Computed values

r2SCAN+rVV10 run on Pnma Ru2Si(010) on F-43m AlSb(110) finished: closest atomic contact across the interface = 2.44 angstrom, interface dipole (ID) = 0.519 eV